{"compound": "interstitial O near the a-HfO2/a-InGa3Zn2O8 interface", "system": "site 0.1 Å deep on the a-HfO2 side of interface 2, coordination 1 Hf + 2 O for q = +2, 2 Hf + 1 In for q = -2", "method": "TASK", "remark": "one site in one model; shallow levels aren't counted", "stable charge state at the a-InGa3Zn2O8 VBM [e]": 0.00, "stable charge state at the CBM of amorphous InGa3Zn2O8 [e]": -2}